DFT results

AlSb (space group F-43m), cleavage fracture on (110) planes, cleavage across an interplanar gap of 2.18 Å, exposing Al and Sb atoms on each side by r2SCAN meta-GGA (remark: on a k-mesh that may miss the band edges) => calculated energy gap Eg with the separation across the cleavage plane rigidly increased by 1.05 Å 1.10 eV, calculated energy gap Eg with the separation across the cleavage plane rigidly increased by 1.4 Å 0.87 eV, calculated energy gap Eg with the separation across the cleavage plane rigidly increased by 1.9 Å 0.64 eV, calculated energy gap Eg with the separation across the cleavage plane rigidly increased by 2.6 Å 0.51 eV, calculated energy gap Eg with the separation across the cleavage plane rigidly increased by 3.6 Å 0.48 eV
α-Al2O3 (space group R-3c), F on O's site next to Zn on Al's site, charge +1, spin 1/2, about C1 symmetry, nucleus: Al with 6 O at 1.83 to 1.99 Å, 1.91 Å from the atom with the most spin by r²SCAN on HSE06 geometries (remark: the isotropic part lacks core polarization) => ²⁷Al isotropic hyperfine coupling constant -18.0 MHz, b(²⁷Al) = (A∥ − A_iso)/2 0.63 MHz
GaN, In–Fe defect pair (In(Ga)–Fe(Ga)), charge +1, spin 2, about Cs symmetry, nucleus: Ga with 4 N at 1.94 to 1.98 Å, 3.17 Å from the atom with the most spin, mean of 2 alike by HSE06 hybrid DFT (remark: the isotropic part lacks core polarization) => gallium-69 contact hyperfine constant 14.7 MHz, anisotropic part (A∥ − a_iso)/2 of the ⁶⁹Ga hyperfine interaction 1.00 MHz
one Ag interstitial in carbon-doped oxide (SiCOH) with one in four bridges being CH2, εF = Eg/2, referenced to the VBM by HSE06 on r²SCAN geometries (remark: not checked against measurements; the glass is a bond-switching model) => stable charge state q 1 e
Ru(0001) surface with a 1/4 ML p(2×2) oxygen adlayer in hcp hollow sites, C atom (bonded to 3 C and Hf; one of 2 alike) of intact adsorbed Hf(MeCp)2Me(OMe), areal coverage of 0.57 per square nanometer by PBEsol ΔSCF on r²SCAN+rVV10 geometries (remark: its lab check passed, but had no case like this; at best metastable, as a reacted form is lower) => C 1s binding energy (referenced to the Fermi level, calibrated to one measured line) 284.72 eV
a-Al2O3-coated a-In3GaZn2O8, In atom (bonded to 4 O at 2.06 to 2.22 Å and 1 N at 2.16 Å; bonded to the added N; 6.4 Å into the amorphous In3GaZn2O8 from the interface) at an O vacancy with added N (charge -1; 6.8 Å into the amorphous In3GaZn2O8 from the interface) in a stack by r²SCAN ΔSCF on HSE06 geometries (remark: atoms' shifts narrowly missed their lab check; one small model of the interface; includes a wider rearrangement of the stack) => In 3d CLS vs. mean BE inside defect-free a-In3GaZn2O8 -0.61 eV
pristine (110) surface of rutile SnO2, ordered monolayer of the amine C8H19N (R-NH2 → RNH2*, R = octyl), coverage 3.11 molecules nm⁻², 2 per surface cell by r²SCAN+rVV10 on rev-vdW-DF2 geometries (remark: not checked against measurements; sensitive to the slab's thickness) => monolayer formation energy per molecule from the uncoated substrate and the vapor (negative values favorable) -2.56 eV
amorphous mixed oxide of indium, gallium and zinc in the atomic proportions 3:2:1, O atom (bonded to 2 In, 1 Ga and 1 Zn; 3.75 Å from the defect) at interstitial H (charge -1; as a hydroxyl; nearest metals In at 2.5 Å, In at 2.6 Å, Ga at 2.6 Å, In at 2.6 Å and In at 2.8 Å) by r2SCAN meta-GGA (remark: such values missed their lab check; a learned potential made the glass; it may ionize in a larger cell; metals trap two of the electrons, and in HSE06 such forms are almost never as stable as charge +1; the sign means little, as η is near 1) => ¹⁷O QCC (C_Q) -2.03 MHz, ηQ 0.93
individual Al adatom on Ag(111) at +1.5% (tensile) in-plane biaxial strain by RPBE (remark: not checked against measurements) => adatom migration barrier for hopping in the most favourable direction 0.033 eV, Ea (exchange mechanism, adatom with surface atom) 0.325 eV
InAl7N8 (space group Cm), Ce on Al's site, an ordered alloy, on the 2a site with 4 N neighbours at a mean 1.91 Å, with chemical potentials relative to the elements of -3.43 eV for Ce and -3.06 eV for Al by r²SCAN with HSE06 band edges (remark: not converged with the cell's size; not checked against measurements) => defect formation energy ΔHD,q (q = +1, EF = EV) -0.02 eV, defect formation energy ΔHD,q (q = 0, EF = EV) 2.58 eV, defect formation energy ΔHD,q (q = -1, EF = EV) 7.52 eV, defect formation energy at mid-gap 2.24 eV
single oxygen vacancy flanked by 2 N that substitute for 2 O, near the interface of amorphous SiO2 on amorphous InGaZnO4, z = 1.6 Å into amorphous SiO2, with z = 0 at interface 1 by TASK (remark: one site in one model; includes a wider rearrangement of the stack; an unsure charge correction; the same calculation in HSE06 missed its lab check) => thermodynamic charge-state transition energy (+4/+3) measured from the valence band top of amorphous InGaZnO4 0.64 eV
amorphous Ga-Zn-O with Ga:Zn = 2:1, O atom (bonded to 1 Ga and 2 Zn; 2.39 Å from the defect) at interstitial H (charge -1; as H on metal; nearest metals Ga at 1.7 Å, Ga at 1.8 Å, Zn at 2.7 Å, Zn at 3.0 Å and Ga at 3.1 Å) by HSE06 on r²SCAN geometries (remark: such values missed their lab check; a learned potential made the glass; usually not the lowest form at this charge) => ¹⁷O QCC (C_Q) 4.43 MHz